Computed values

Sc6CBi2 (Fm-3m, cubic) / DFT (r2SCAN) / Curie temperature T_C: 316 K / mean-field ordering temperature: 514 K / θ_CW: 514 K / energy span of the magnon dispersion: 589 meV
Sr2La4Bi3N2 (I4/mmm) / r2SCAN+rVV10 / Fermi-level density of states: 0.28 per eV per atom
Y7BiSe5 (Cmcm, orthorhombic) / r2SCAN+rVV10 / Fermi-level density of states: 0.50 per eV per atom
K2MnSb2Se6 (C2/m, monoclinic) / r2SCAN+rVV10 / calculated E_g^SOC: 0.00 eV
V4Cr3Ir (P4/mmm, tetragonal) / DFT (r2SCAN) / V–Cr nearest-neighbor distance: 2.54 Å / V–Ir nearest-neighbor distance: 2.58 Å
Mn2ThO6 (C2/m, monoclinic) / r2SCAN+U / Mn–O nearest-neighbor distance: 1.84 Å / Th–O nearest-neighbor distance: 2.32 Å
SmCdGa (P-62m, hexagonal) / DFT (r2SCAN) / ε_2^inter(0.5 eV): 27 / ε_2^inter(0.75 eV): 36 / ε_2^inter(1 eV): 38 / ε_2^inter(1.25 eV): 34 / ε_2^inter(1.5 eV): 31 / ε_2^inter(2 eV): 25
Ba2HCl2F (P4/nmm, tetragonal) / DFT (r2SCAN) / EFG V_zz (H): 0.00 ×10²¹ V/m² / EFG V_zz (F): 0.098 ×10²¹ V/m² / EFG asymmetry (F): 0.00